| Compound | Symmetry | Functional | Calculated minimum direct band gap [eV] | ρ [g/cm³] | measured |
|---|---|---|---|---|---|
| RbPdF3 | Pm-3m | HSE06 hybrid DFT | 4.02 | 5.10 | density = 5.16 g/cm³ (cubic perovskite, single crystal, pycnometry) |